When potassium gallium sulfate (C2/m) is calculated with DFT (r2SCAN), the r2SCAN Eg w/o SOC is 5.52 eV.

We ran DFT (r2SCAN) on nickel zinc antimonide (Ni4ZnSb) (C2/m) and found that its heat of formation is -0.06 eV/atom.

When the Sc-Co-Zn compound ScCo2Zn (Cmcm) is calculated with DFT (r2SCAN), the compression modulus is 112 GPa.

When sodium molybdenum fluoride (Na3MoF6) (P21/c) is calculated with r2SCAN+U, the electron DOS effective mass is 0.36 m_e, the effective density of states at the conduction band edge at 300 K is 5.4e+18 cm⁻³, the energy separation to the next conduction band of the same spin is 0.78 eV, the absolute energy difference between the majority- and minority-spin conduction band edges is 0.28 eV, the mdh* is 26 m_e and the 300 K effective density of valence-band states NV is 3.3e+21 cm⁻³.

When calcium magnesium bromide (CaMg2Br6) (C2/m) is calculated with r2SCAN+rVV10, the average Ca Bader charge is 1.54 e, the average Mg Bader charge is 1.71 e and the average Br Bader charge is -0.83 e.

When the Sr-Mg-Cu-Zn compound Sr2MgCu4Zn3 (P-4m2) is calculated with DFT (r2SCAN), the heat of formation is -0.10 eV/atom.

We ran r2SCAN+rVV10 on silver bismuth neptunium sulfide (Ag2Bi2NpS6) (C2/m) and found that its magnetic moment per atom is 0.00 μ_B/atom.

We ran r2SCAN+rVV10 on Ag2CdSiTe3Se (Cm) and found that its electron DOS effective mass is 0.11 m_e, its effective density of states at the conduction band edge at 300 K is 9.4e+17 cm⁻³, its CB1–CB2 separation is 1.16 eV, its effective mass (holes) is 0.58 m_e, its mdh* is 1.6 m_e and its 300 K effective density of valence-band states NV is 5.1e+19 cm⁻³.

When the Ti-Pt-Au compound Ti8PtAu3 (P4/mmm) is calculated with DFT (r2SCAN), the average Pt Bader charge is -1.74 e and the average Au Bader charge is -1.40 e.

When calcium aluminum silicide (Ca3Al4Si2) (C2/m) is calculated with DFT (r2SCAN), the real part of the relative permittivity at 633 nm is 11 and the imaginary part of the dielectric function at 633 nm is 17.

When LaYGeSe (R3m) is calculated with hybrid DFT (HSE06), the computed bandgap energy is 0.00 eV.

When the Hf-Pd-In compound HfPd3In2 (Cmmm) is calculated with DFT (r2SCAN), the bandgap calculated with spin–orbit coupling (SOC) is 0.00 eV.

We ran DFT (r2SCAN) on Ba7RhAu3 (Cm) and found that its electronic density of states at the Fermi level N(EF) is 0.65 per eV per atom.

We ran DFT (r2SCAN) on yttrium cobalt phosphide (YCo6P4) (P-6m2) and found that its heat of formation is -0.69 eV/atom.

We ran r2SCAN+rVV10 on BiGe5Te4 (I4/mmm) and found that its bandwidth of hyperbolic dispersion is 0.00 eV and its average imaginary part of the interband relative permittivity (800–2500 nm) is 109.

When Mo3Te2S4 (P3m1) is calculated with r2SCAN+rVV10, the minimum Mo–S interatomic distance is 2.43 angstrom and the minimum Mo–Te interatomic distance is 2.68 angstrom.